Q: What does SevenNet-0 (machine-learned potential) give for CuAu-I ordered InGaAs₂ in P4̄m2, No. 115?
A: The Voigt–Reuss–Hill shear modulus is 20.93 GPa, the polycrystalline Young's modulus (Hill) is 54.77 GPa, the elastic tensor component C11 is 78.22 GPa, the elastic tensor component C12 is 26.62 GPa, the elastic tensor component C13 is 36.29 GPa and the elastic tensor component C33 is 73.72 GPa.

Task: estimate the MACE-MPA-0 (machine-learned potential) result for NiAs-type PtPb.
Answer: Voigt–Reuss–Hill shear modulus 26.59 GPa, polycrystalline Young's modulus (Hill) 71.90 GPa, elastic tensor component C11 100.1 GPa, elastic tensor component C12 65.85 GPa, elastic tensor component C13 56.74 GPa and elastic tensor component C33 190.4 GPa

Q: What does DFT-PBE give for the copper scandium aluminum oxide Cu₂ScAlO₄ in P3̄m1, No. 164?
A: The Voigt–Reuss–Hill shear modulus is 54.48 GPa, the polycrystalline Young's modulus (Hill) is 145.4 GPa, the elastic tensor component C11 is 214.5 GPa, the elastic tensor component C12 is 74.87 GPa and the elastic tensor component C13 is 94.63 GPa.

Task: estimate the rev-vdW-DF2 result for AsP in Cmc2₁, No. 36.
Answer: Voigt–Reuss–Hill shear modulus 21.19 GPa, polycrystalline Young's modulus (Hill) 52.65 GPa and polycrystalline Poisson's ratio ν (Hill average) 0.242

Q: What does SevenNet-l3i5 (machine-learned potential) give for the titanium gallium arsenide Ti₆GaAs in P6̄m2, No. 187?
A: The Voigt–Reuss–Hill shear modulus is 23.62 GPa, the polycrystalline Young's modulus (Hill) is 67.05 GPa, the elastic tensor component C11 is 165.6 GPa, the elastic tensor component C12 is 139.5 GPa, the elastic tensor component C13 is 113.3 GPa and the elastic tensor component C33 is 183.9 GPa.

Task: estimate the SevenNet-0 (machine-learned potential) result for anatase TiO₂.
Answer: Voigt–Reuss–Hill shear modulus 49.00 GPa, polycrystalline Young's modulus (Hill) 134.6 GPa, elastic tensor component C11 295.4 GPa, elastic tensor component C12 155.0 GPa, elastic tensor component C13 138.9 GPa and elastic tensor component C33 191.6 GPa
Experimentally, TiO2 (rutile, P42/mnm) has a shear modulus of 111 GPa and a Young's modulus of 283 GPa (ceramic).

Q: What does PET-MAD-S 1.6 (machine-learned potential) give for Cs₂NaSbCl₆ double perovskite in Fm3̄m, No. 225?
A: The Voigt–Reuss–Hill shear modulus is 11.84 GPa, the polycrystalline Young's modulus (Hill) is 29.87 GPa, the elastic tensor component C11 is 43.01 GPa, the elastic tensor component C12 is 9.81 GPa, the elastic tensor component C44 is 9.41 GPa and the polycrystalline Poisson's ratio ν (Hill average) is 0.262.

Task: estimate the DFT (LDA) result for HfMoS4 in P-6m2.
Answer: Voigt–Reuss–Hill shear modulus 29.34 GPa, polycrystalline Young's modulus (Hill) 75.70 GPa, elastic tensor component C11 186.3 GPa, elastic tensor component C12 76.13 GPa, elastic tensor component C13 13.75 GPa and elastic tensor component C33 63.44 GPa

Task: estimate the MACE-MPA-0+D3(BJ) (machine-learned potential) result for ε-InSe.
Answer: Voigt–Reuss–Hill shear modulus 14.31 GPa, polycrystalline Young's modulus (Hill) 36.39 GPa, elastic tensor component C11 65.65 GPa, elastic tensor component C12 25.80 GPa, elastic tensor component C13 9.37 GPa and elastic tensor component C33 35.57 GPa

Task: estimate the MACE-MPA-0 (machine-learned potential) result for half-Heusler ScNiBi in F4̄3m, No. 216.
Answer: Voigt–Reuss–Hill shear modulus 51.20 GPa, polycrystalline Young's modulus (Hill) 130.5 GPa, elastic tensor component C11 167.6 GPa, elastic tensor component C12 60.91 GPa, elastic tensor component C44 49.82 GPa and polycrystalline Poisson's ratio ν (Hill average) 0.275

Task: estimate the MACE-MPA-0 (machine-learned potential) result for CoPdMn in I4mm (remark: not the ground state; doubtful: it relaxed to a cell whose proportions differ from the given one's by over 8%).
Answer: Voigt–Reuss–Hill shear modulus 49.42 GPa, polycrystalline Young's modulus (Hill) 131.6 GPa, elastic tensor component C11 207.9 GPa, elastic tensor component C12 52.88 GPa, elastic tensor component C13 125.3 GPa and elastic tensor component C33 149.2 GPa

Task: estimate the Tersoff (force field) result for zinc blende SiGe.
Answer: Voigt–Reuss–Hill shear modulus 56.96 GPa, polycrystalline Young's modulus (Hill) 140.1 GPa, structural energy difference relative to the P3m1 form -1.25 meV per atom, polycrystalline Poisson's ratio ν (Hill average) 0.230, empirical Vickers hardness estimate 8.601 GPa and longitudinal sound velocity v_l (polycrystalline) 6.424 km s⁻¹